r²SCAN gives Ge6 V6 Y1 in P6/mmm, No. 191 a states at the Fermi level of 0.28 per eV per atom.